| Crystal | Symmetry | Case | Theory | Remark | Result |
|---|---|---|---|---|---|
| CoFeNiPt | No. 47 | - | r2SCAN | doubtful: it includes the strain energy of another functional's geometry | formation energy from the elements -0.2 eV per atom |
| ordered Sn0.25Si1.25Ge0.5C | No. 156 | biaxial ε_∥ = +0.5%, (10-10) plane | r2SCAN | - | cell volume per atom 14 Å³ per atom |
| Bi3K5Sr2 | No. 139 | same cell size and shape as K5Sr2Sb3 | PBE0 | - | theoretical E_gap 1.2 eV |
| Cu8GdTi4 | No. 139 | - | PBE+U | - | cell volume per atom 15 Å³ per atom |
| hcp Li | - | biaxial ε_∥ = +1.2%, (11-20) plane | SevenNet-l3i5 (machine-learned potential) | - | E_strain 0.075 meV/atom; avg. in-plane stress (+ = tension) 0.100 GPa |
| Ge2STe | Pm | - | MACE-MPA-0 (machine-learned potential) | - | cell volume per atom 25 Å³ per atom |
| CoGeNiSi | No. 11 | +0.75% uniaxial strain parallel to [001] | PBE | - | electronic DOS in a window of about ±0.2 eV centered on the Fermi energy 0.417 states/eV per atom |
| ordered Sn0.5GeSi1.5N4 | No. 6 | - | PBEsol | - | distance from nitrogen to the closest atom in its first coordination shell 1.693 Å; maximum first-shell bond length around nitrogen 2.014 Å |
| S4WZr | No. 187 | - | GFN1-xTB (tight binding) | doubtful: it relaxed to a cell whose proportions differ from the given one's by over 8% | elastic tensor component C33 78.77 GPa; elastic tensor component C44 9.11 GPa |
| Ta2Re2S5Te3 | Cm | - | LDA | - | electronic DOS in a window of about ±0.4 eV centered on the Fermi energy 0.229 states/eV per atom |
| TaNbW2 | P2/m | -2% biaxial strain in the (001) plane | PBEsol | - | theoretical E_gap 0.0 eV |
| ordered Ge0.5Si4.5C2 | No. 8 | biaxial ε_∥ = +1.5%, (100) plane | AM05 | - | electronic DOS in a window of about ±0.4 eV centered on the Fermi energy 0.098 states/eV per atom |